{"formula": "the aqueous equilibrium [Fe(H3SiO4)(H2O)5]²⁺ + H3SiO4⁻ ⇌ [Fe(H3SiO4)2(H2O)4]⁺ + H2O", "case": "ligand, in any protonation state: silicate", "xc": "ωB97M-V/SMD//B3LYP-D4 with 12 explicit outer waters", "remark": "this method missed its lab check; the method's mean absolute error on like measurements is 1.8 log units", "log10 of the stability constant at 25 °C": 5.1, "standard free energy of reaction (ΔG°_r, 25 °C) [kJ mol⁻¹]": -29.2}
{"formula": "W(110) at a terrace loading of 5.3 Cl/nm²", "case": "etch step *WCl5 + *Cl → WCl6(g) (the W is an adatom, and takes Cl from the terrace), cell area 1.13 nm²", "xc": "r2SCAN+rVV10", "Bader atomic charge of the reacting chlorine atom in the transition-state structure [e]": -0.59}
{"formula": "amorphous ternary oxide containing indium and zinc in a mole ratio of 1 to 3", "case": "O atom (bonded to 1 In and 3 Zn at 1.95 to 2.09 Å), melt-quench model no. 3, without defects", "xc": "HSE06 on r2SCAN geometries", "remark": "such values missed their lab check; a learned potential made the glass", "electric quadrupole coupling constant C_Q of the O-17 nucleus [MHz]": 2.06}
{"formula": "interstitial H in amorphous Sn-Zn oxide (Sn:Zn = 1:2)", "case": "charge -1, with H bonded to Zn at 1.64 Å, Zn at 1.67 Å, and 2.64 Å from the nearest O", "xc": "r²SCAN", "remark": "a learned potential made the glass; this method's wavenumbers just missed their lab check", "ω_max of H (harmonic) [1/cm]": 1601, "net Bader charge of H [e]": -0.40}
{"formula": "the reaction HCl* → Cl* + H* on Cu(111)", "xc": "optB88-vdW//rev-vdW-DF2", "remark": "not checked against measurements", "surface reaction energy ΔE, each adsorbate in its own cell [eV]": -1.08}
{"formula": "rutile TiO2 supercell (8 formula units) with 1 Ga substituting for Ti and 1 Cl for O", "case": "lowest-energy arrangement identified, zero stress, space group Cm (No. 8), axes of the ideal rutile cell with a ≤ b", "xc": "PBEsol", "remark": "not checked against measurements; undoped rutile TiO2 comes out much too soft; includes local shifts around the defects", "polar displacement parallel to a averaged over titanium sites [Å]": 0.093, "mean Ti polar displacement along the b axis [Å]": 0.093, "mean polar off-centring of titanium along the c axis [Å]": 0.057}
{"formula": "β-Si3N4(0001) precovered with 6.0 F nm⁻² and 6.0 NH nm⁻², with a further 2.7 HF nm⁻² adsorbed", "case": "cell area 1.50 nm²", "xc": "r2SCAN+rVV10", "remark": "a rebuilt layer, which a real surface needn't reach", "pre-modification mean Bader charge, lifted surface N bonded to 3 added H [e]": -2.01, "⟨q_Bader⟩ after modification, lifted surface N bonded to 3 added H [e]": -1.13}
{"formula": "3C-SiC", "sg": "F-43m", "case": "interstitial Cu, charge +1, no free-carrier scattering, 1e20 defects/cm³", "xc": "PBEsol (partly with r2SCAN force constants) + T-matrix and Boltzmann transport", "remark": "the same calculation in r2SCAN missed its lab check on dopants that give free carriers; the defect's scattering is probably a little low; may not be converged in the phonon mesh", "LTC at 300 K with the defect modelled as massless and altering only the interatomic force constants [W/(m K)]": 309}